DFT-PBEsol gives monoclinic GaAlBNAs2 (No. 8) (remark: doubtful: the cell and its end members may not have kept one structure) an energy of mixing from GaB2NAs2 and GaAl2NAs2 in the P3m1 structure of 81.23 meV/atom.